Crystal; Space group; Case; Theory; Remark; Result
barium yttrium zinc germanide BaYZn2Ge2; P-3m1, trigonal; -; r2SCAN meta-GGA; -; E_form -0.66 eV per atom
intermetallic TaNb2V2Mo; Cmmm, orthorhombic; -; DFT (PBEsol); -; Debye temperature from elastic constants 316.2 K
Cd2SnS2Se; P3m1, trigonal; -; PET-OMat-S (machine-learned potential); -; E_form -0.46 eV per atom
tantalum niobium tungsten carbide TaNbW2C2; P3m1, trigonal; -; r2SCAN meta-GGA; -; "300 K lattice-scattering resistivity in the basal plane 13.43 uOhm cm; c-axis electron-phonon resistivity at room temperature 10.46 uOhm cm; electron-phonon interaction constant lambda 0.375; electronic mean free path at room temperature 9.275 nm"
RbCsAg3AuP2; Cm, monoclinic; -; PET-OMat-S (machine-learned potential); -; bulk modulus B0 24 GPa
Cd6S2Te3Se; P1, triclinic; on the lattice of Hg6S2Te3Se; HISS; -; theoretical smallest valence-to-conduction band gap at the same k-point 1.853 eV
intermetallic NbPt4; I4/m, tetragonal; -; HSE06 hybrid DFT; without LO-TO splitting; maximum zone-center phonon frequency (no LO-TO splitting) 171 cm⁻¹
molybdenum vanadium sulfide MoVS4; P-6m2, hexagonal; -; r2SCAN+rVV10; -; lowest zone-centre optic mode frequency (negative when imaginary) 31.45 cm⁻¹